{"compound": "H in an interstitial site of the (114) symmetric tilt grain boundary about [1-10] in C11b MoSi2", "system": "solute at its minimum-energy site, area per solute 0.81 nm²", "method": "r2SCAN meta-GGA", "shortest H-Mo distance from the solute [Å]": 1.81, "shortest H-Si distance from the solute [Å]": 2.10, "Bader charge of the H solute [e]": -0.33, "Voronoi volume of the H solute [Å³]": 9.6}
{"compound": "interstitial H at the coincidence interface of tetragonal MoSi2(110) with Si-terminated 3C-SiC(111)", "system": "most stable site, one solute atom per 0.71 nm², matched at 4:9 surface cells, rotated by 0.1°, SiC strained by -2% and -2.3%", "method": "r2SCAN meta-GGA", "remark": "an idealized interface, with no sites tried inside the SiC", "shortest H-Mo distance from the solute [Å]": 1.72, "shortest H-Si distance from the solute [Å]": 1.90, "Bader charge of the H solute [e]": -0.46, "Voronoi volume of the H solute [Å³]": 9.0}